DFT results

## one Zr adatom on free-standing graphene with an alternating N,O rim-substituted divacancy (4 substituted sites)
HSE06+rVV10 on r²SCAN+rVV10 geometries results
remark: the same calculation in r2SCAN+rVV10 missed its lab check
binding energy (at its deepest site, against the free atom, positive if bound): 7.57 eV
energy relative to the free atom (at the transition state for passing through): -4.51 eV
energy relative to an adatom on the pristine sheet (at its deepest site): -5.56 eV
energy relative to an adatom on the pristine sheet (at the transition state for passing through): -2.51 eV

## wurtzite ZnO(10-10) slab with 8.9 hydrogen atoms adsorbed per square nanometer of its initially bare face, lateral cell area of 1.34 nm²
r²SCAN+rVV10 results
mean Bader charge before the modification (surface Zn bonded to 1 H of the added atoms): 1.24 e
mean Bader charge after the modification (surface Zn bonded to 1 H of the added atoms): 1.05 e
mean length of the intact back bonds to O before the modification (surface Zn bonded to 1 H of the added atoms): 1.888 Å
mean length of the intact back bonds to O after the modification (surface Zn bonded to 1 H of the added atoms): 2.046 Å